{"formula": "LaPd6Sb", "sg": "P4/mmm", "xc": "DFT (PBEsol)", "bulk elastic modulus [GPa]": 150}
{"formula": "tetragonal Hf4Fe3Rh", "sg": "P4/mmm", "xc": "DFT (PBEsol)", "bulk elastic modulus [GPa]": 185}
{"formula": "tetragonal La2Pd4Al3Si", "sg": "P-4m2", "case": "at the lattice parameters of La2Pd4Ga3Si", "xc": "r2SCAN meta-GGA", "bulk elastic modulus [GPa]": 110}
{"formula": "monoclinic La5YSb6", "sg": "C2/m", "xc": "PET-MAD-S 1.6 (machine-learned potential)", "bulk elastic modulus [GPa]": 49}